Computed values

PET-OMat-S (machine-learned potential) predicts that MgZrCo2 (Fm-3m) has a formation energy of -0.19 eV/atom.

HSE06 predicts that NaAu3GeTe4 (P-43m) (remark: doubtful: it includes the strain energy of another functional's geometry) has a formation energy of -0.04 eV/atom.

r2SCAN predicts that In7P2As2Sb3 (R3m) has a formation energy of -0.27 eV/atom.

MACE-MPA-0 (machine-learned potential) gives MnRh2Al4 (P4/mmm) a formation energy of -0.73 eV/atom.